Calculated properties

We ran HSE06 hybrid DFT on interstitial H in amorphous In2O3 (in cells of 150 atoms) (mean over sites) (remark: a learned potential made the glass; not checked against measurements; leaves out levels buried in the valence band, so may be too shallow; some of its traps are shallow in r2SCAN, and may ionise in a larger cell) and found that its occupied KS defect state energy referenced to the conduction-band minimum in the -1 charge state, as OH beside two trapped electrons is -0.39 eV.
We ran ωB97X-D3(BJ) on the homogeneous gas reaction W(CH3)6 + SiCl2 → W(SiCl2CH3)(CH3)5 (bond insertion) and found that its Hirshfeld partial charge on W in the reaction product is 0.52 e and its Hirshfeld partial charge on Si in the reaction product is 0.26 e.